Computed values

At the DFT (LDA) level, FeRuAg₂O₈ in #82 shows a density of electronic states g(E) within roughly 0.4 eV on either side of the Fermi level of 0.360 states/eV per atom, a near-EF spin polarization of 24.43 % and a max. atomic spin moment ms of 0.782 μ_B.

At the DFT (LDA) level, LaZnSb in #194 shows a density of electronic states g(E) within roughly 0.4 eV on either side of the Fermi level of 0.528 states/eV per atom.

According to DFT (r2SCAN), MgCd₂Y₃Au₂Ag in #38 (Amm2 atomic arrangement with 67% mixed pairs) has a density of electronic states g(E) within roughly 0.4 eV on either side of the Fermi level of 0.635 states/eV per atom.

At the MGGAC level, Ag₂ZnAsSeS₃ in #9 shows a density of electronic states g(E) within roughly 0.4 eV on either side of the Fermi level of 0.312 states/eV per atom.

At the r2SCAN+SOC level, VTaS4 in P-1 (remark: doubtful: the average over energy may be far from the value at the Fermi level itself, and can even change the other way) shows a density of electronic states g(E) within roughly 0.4 eV on either side of the Fermi level of 0.581 states/eV per atom.

At the DFT (LDA) level, Be8ZrTa3 in Fmmm shows a density of electronic states g(E) within roughly 0.4 eV on either side of the Fermi level of 0.385 states/eV per atom.

At the DFT-PBEsol level, HfSnS₂Te₂ in #74 shows a density of electronic states g(E) within roughly 0.4 eV on either side of the Fermi level of 0.330 states/eV per atom.

At the DFT-PBEsol level, TaNb₂Co₈Al in #160 (uniaxially strained by +1% along [0001]) shows a density of electronic states g(E) within roughly 0.4 eV on either side of the Fermi level of 1.341 states/eV per atom, a max. atomic spin moment ms of 0.008 μ_B, an E_strained − E_unstrained of 1.200 meV per atom and a uniaxial tensile stress (negative in compression) of 3.256 GPa.

According to DFT (LDA), Hf₃Zr₂WN₆ in #156 has a density of electronic states g(E) within roughly 0.4 eV on either side of the Fermi level of 0.374 states/eV per atom.

At the DFT-PBEsol level, Ti₅Pb₃ in #193 (+2.4% strain along [0001], no Poisson relaxation) shows a density of electronic states g(E) within roughly 0.4 eV on either side of the Fermi level of 1.084 states/eV per atom, an E_strained − E_unstrained of 6.201 meV per atom and a uniaxial tensile stress (negative in compression) of 4.464 GPa.

According to DFT (LDA), NbMn8Ni3 in P3m1 has a density of electronic states g(E) within roughly 0.4 eV on either side of the Fermi level of 1.422 states/eV per atom and a max. atomic spin moment ms of 0.000 μ_B.

According to r2SCAN+rVV10, Mo₂Pt₂Se₅Te₃ in #6 has a density of electronic states g(E) within roughly 0.4 eV on either side of the Fermi level of 0.588 states/eV per atom.